{"formula": "CuAlO2 (copper aluminum dioxide)", "sg": "P4_2/mmc, no. 131", "xc": "DFT (r2SCAN)", "magnetic moment [μB per atom]": 0.00}
{"formula": "TiVFeSb", "sg": "F-43m, no. 216", "xc": "DFT (r2SCAN)", "magnetic moment [μB per atom]": 0.94}
{"formula": "BaBiF6", "sg": "C2, no. 5", "xc": "DFT (r2SCAN)", "magnetic moment [μB per atom]": 0.00}
{"formula": "Pa3Os2RhP3", "sg": "P-6m2", "xc": "DFT (r2SCAN)", "magnetic moment [μB per atom]": 0.00}
{"formula": "ThNbN3", "sg": "R3c, no. 161", "xc": "DFT (r2SCAN)", "magnetic moment [μB per atom]": 0.00}
{"formula": "NaNO2 (sodium nitrite)", "sg": "C2/c, no. 15", "xc": "DFT (r2SCAN)", "magnetic moment [μB per atom]": 0.00}
{"formula": "Ni3In2", "sg": "R-3m", "xc": "DFT (r2SCAN)", "magnetic moment [μB per atom]": 0.00}
{"formula": "B-type diterbium trioxide", "xc": "DFT (r2SCAN)", "remark": "4f moments left out", "magnetic moment [μB per atom]": 0.00}